Computed values

r2SCAN+rVV10 run on BiTlNa₂Br₆ [R3, #146] finished: DOS effective mass m_d* of the conduction band = 7.8 m0, conduction-band effective DOS at 300 K = 5.5e+20 per cm³, energy separation to the next conduction band = 0.00 eV, effective hole mass = 1.2 m0, hole DOS mass m_dh = 1.1 m0, effective density of states in the valence band at 300 K = 2.9e+19 per cm³
DFT-r2SCAN run on KPtO3 [R-3] (remark: metallic, and in good metals electrons carry most of the heat) finished: Pugh ratio (K/G) = 2.60, longitudinal acoustic velocity = 4.38 km s⁻¹, transverse sound velocity = 2.21 km s⁻¹, mean sound velocity v_m = 2.47 km s⁻¹, Θ_D = 300 K, κ_L,min = 0.81 W/mK
r2SCAN+rVV10 run on MoW₃Te₄Se₄ [P3m1, #156] finished: elastic constant C11 = 168 GPa, elastic constant C12 = 33.4 GPa, elastic constant C13 = 11.4 GPa, elastic constant C33 = 47.2 GPa, elastic constant C44 = 17.2 GPa, elastic constant C14 = 0.0 GPa
r2SCAN+rVV10 shifted to the HSE06 gap run on In₂(C₂O₄)(SeO₃)₂·4H₂O [P1̄, #2] finished: zero-frequency electronic refractive index = 1.71, electronic dielectric constant = 2.93, refractive index at a wavelength of 589 nm = 1.73, zero-frequency electronic birefringence Δn(0) = 0.171, Δn at 589 nm = 0.181, Abbe value = 45
DFT-r2SCAN run on BiAgTl₂F₆ [C2/m, #12] finished: average Bader volume of Tl = 29.5 Å^3, average Bader volume of Ag = 19.3 Å^3, average Bader volume of Bi = 17.1 Å^3, average Bader volume of F = 15.5 Å^3
DFT-HSE06 run on C₁₂H₈O₂ [P2₁/c, #14] finished: computed E_g (direct) = 1.71 eV, computed band gap with SOC = 1.55 eV
r2SCAN+rVV10 run on La₆P₂NS₃ [C2/m, #12] finished: interband part of Im ε(ω) at a photon energy of 0.5 eV = 36, interband part of Im ε(ω) at a photon energy of 0.75 eV = 11, interband part of Im ε(ω) at a photon energy of 1 eV = 4.2, interband part of Im ε(ω) at a photon energy of 1.25 eV = 2.2, interband part of Im ε(ω) at a photon energy of 1.5 eV = 1.3, interband part of Im ε(ω) at a photon energy of 2 eV = 0.62
DFT-r2SCAN run on MgCu5Zn2 [P4/mmm] finished: bulk modulus B_0 = 119 GPa
r2SCAN+U run on Fr2TlMo3F12 [R-3m] finished: average Bader volume of Fr = 43.8 Å^3, average Bader volume of Tl = 28.9 Å^3, average Bader volume of Mo = 12.9 Å^3, average Bader volume of F = 16.1 Å^3
DFT-r2SCAN run on LiBC2O4F2 [Cmcm] finished: Pugh ratio (K/G) = 1.68, longitudinal acoustic velocity = 3.94 km s⁻¹, transverse sound velocity = 2.27 km s⁻¹, mean sound velocity v_m = 2.52 km s⁻¹, Θ_D = 335 K, κ_L,min = 0.94 W/mK
r2SCAN+rVV10 shifted to the HSE06 gap run on vacancy-ordered double perovskite rubidium hexabromotitanate(IV) finished: 589 nm absorption coefficient due to k-conserving transitions = 0.00 per μm, limiting efficiency of a 0.5-micrometre-thick solar cell based on the direct absorption spectrum = 7.9 %
r2SCAN+rVV10 run on C11H14N2O5 [P-1] finished: formation energy relative to the convex hull = 293 meV/atom, E_coh per atom = 4.70 eV/atom, crystal density = 1.45 g/cm3
DFT-r2SCAN run on MnPt6Sb [P4/mmm], 121Sb Mössbauer spectrum finished: isomer shift at Sb nuclei (InSb standard) = 0.22 mm/s, Mössbauer quadrupole coupling of antimony = -1.01 mm/s, V_zz at the Sb nucleus = 2.30 ×10²¹ V/m², (V_xx − V_yy)/V_zz at the Sb site = 0.00
r2SCAN+U run on CoCeRb₂O₄ [I4̄, #82] finished: NN Co–O separation = 1.98 Å, NN Ce–O separation = 2.12 Å, NN Rb–O separation = 2.86 Å
r2SCAN+rVV10 shifted to the HSE06 gap run on ZrDy₂Tl₂Se₆ [C2/m, #12] finished: zero-frequency electronic refractive index = 2.75, electronic dielectric constant = 7.58, refractive index at a wavelength of 589 nm = 3.20, zero-frequency electronic birefringence Δn(0) = 0.058, Δn at 589 nm = 0.258, lowest photon energy with direct absorption coefficient α_dir ≥ 1 μm⁻¹ = 2.20 eV
DFT-HSE06 run on NaH2SeI [Pmma] finished: computed E_gap = 4.54 eV
DFT-r2SCAN run on Zn₅Ir₂La₅ [C2/m, #12] (remark: metallic, and in good metals electrons carry most of the heat) finished: Pugh ratio (K/G) = 5.03, longitudinal acoustic velocity = 3.01 km s⁻¹, transverse sound velocity = 1.19 km s⁻¹, mean sound velocity v_m = 1.35 km s⁻¹, Θ_D = 138 K, κ_L,min = 0.35 W/mK
r2SCAN+U+rVV10 run on CuMn5Br12 [C2/m] finished: mean atomic volume = 26.4 Å³ per atom
DFT-r2SCAN run on IrLiNaCl₆ [P3̄1c, #163] finished: average Bader volume of Na = 9.4 Å^3, average Bader volume of Li = 3.6 Å^3, average Bader volume of Ir = 14.1 Å^3, average Bader volume of Cl = 29.6 Å^3
DFT-r2SCAN run on Nd3Os2O10 [C2/m] finished: mean atomic volume = 12.7 Å³ per atom
DFT-r2SCAN run on Sn₂CuTi [P4/nmm, #129] finished: Ti-3d N(E_F) per eV per Ti atom = 1.72, Cu-3d N(E_F) per eV per Cu atom = 0.13, Sn-5s N(E_F) per eV per Sn atom = 0.037, Sn-5p N(E_F) per eV per Sn atom = 0.26
DFT-r2SCAN run on NiGeS [Pca2₁, #29] finished: elastic constant C44 = 67.7 GPa, elastic constant C55 = 75.4 GPa, elastic constant C66 = 69.7 GPa
DFT-r2SCAN run on RuMnTiSb [F4̄3m, #216], 99Ru Mössbauer spectrum finished: Ru IS vs. Ru metal = -0.45 mm/s, Mössbauer quadrupole coupling of ruthenium = 0.00 mm/s
DFT-r2SCAN run on Zr2ZnP [P21/m] finished: elastic constant C46 = 27.2 GPa